Simulation summary

HSE06 on r2SCAN geometries predicts that an H atom (neighbours Zn at 1.71 Å (which has 3 O), In at 1.83 Å (4 O); nearest O at 2.51 and 2.52 Å) at an O vacancy holding one H (charge -1; as H on metal; the missing O was bonded to 2 In and 2 Zn; nearest metals Zn at 1.8 Å, In at 1.9 Å, In at 1.9 Å, Zn at 2.5 Å and Zn at 3.1 Å) in amorphous In-Ga-Zn oxide (In:Ga:Zn = 5:1:6) (remark: such values missed their lab check, which had only other elements; a learned potential made the glass; the structure isn't a minimum in HSE06; metals trap two of the electrons, and in HSE06 such forms are almost never as stable as charge +1) has a quadrupole coupling C_Q of ²H of 0.049 MHz and a field-gradient asymmetry η of 0.75. HSE06 on r2SCAN geometries gives an H atom (neighbours Ga at 1.59 Å (which has 3 O), Zn at 1.96 Å (4 O); nearest O at 2.42 and 2.55 Å) at an O vacancy holding one H (charge -1; as H on metal; the missing O was bonded to 1 Ga and 3 Zn; nearest metals Ga at 1.7 Å, Zn at 1.8 Å, Zn at 2.3 Å, Zn at 2.6 Å and Zn at 3.1 Å) in Ga-Zn-O in the amorphous phase (Ga:Zn at. ratio 1:5) (remark: such values missed their lab check, which had only other elements; a learned potential made the glass; it may ionize in a larger cell; metals trap two of the electrons, and in HSE06 such forms are almost never as stable as charge +1) a quadrupole coupling C_Q of ²H of 0.077 MHz and a field-gradient asymmetry η of 0.09. HSE06 on r2SCAN geometries gives an H atom (neighbours In at 1.73 Å (which has 4 O); nearest O at 2.47 and 2.71 Å) at an O vacancy holding one H (charge -1; as H on metal; the missing O was bonded to 2 In and 1 Ga; nearest metals In at 2.0 Å, Ga at 2.2 Å, In at 2.3 Å, In at 3.4 Å and Ga at 3.6 Å) in amorphous In-Ga-Zn oxide (In:Ga:Zn = 3:1:1) (remark: such values missed their lab check, which had only other elements; a learned potential made the glass; metals trap two of the electrons, and in HSE06 such forms are almost never as stable as charge +1) a quadrupole coupling C_Q of ²H of 0.056 MHz and a field-gradient asymmetry η of 0.11. HSE06 on r2SCAN geometries predicts that an H atom (neighbours Ga at 1.56 Å (which has 3 O); nearest O at 2.47 and 2.56 Å) at an O vacancy with one H 3.8 Å away (charge -1; as H on metal; the missing O was bonded to 2 Ga and 1 Zn; the metals nearest to the vacant site are Zn at 1.7 Å, Ga at 1.8 Å, Zn at 2.1 Å, Zn at 2.4 Å and Zn at 2.8 Å) in Ga-Zn-O in the amorphous phase (Ga:Zn at. ratio 1:2) (remark: such values missed their lab check, which had only other elements; a learned potential made the glass; metals trap two of the electrons, and in HSE06 such forms are almost never as stable as charge +1) has a quadrupole coupling C_Q of ²H of 0.080 MHz and a field-gradient asymmetry η of 0.06.